Simulation summary

MoMgPb2O6 (R3, rhombohedral) by DFT-HSE06 => calculated minimum direct band gap 3.18 eV
SnSc3B (Pm-3m, cubic) by DFT-r2SCAN => crystallographic density Dx 4.37 g/cc, E_compound − E_competing phases -11 meV/atom, E_coh per atom 4.99 eV atom⁻¹, electronic DOS g(EF) 0.24 per eV per atom
La2IrIn8 (P4/mmm) by linear response in PBEsol => electron-phonon coupling strength 0.34
RuSc6Te2 (P-62m, hexagonal) by r2SCAN, from the Fermi surface => mean plasma frequency 1.76 eV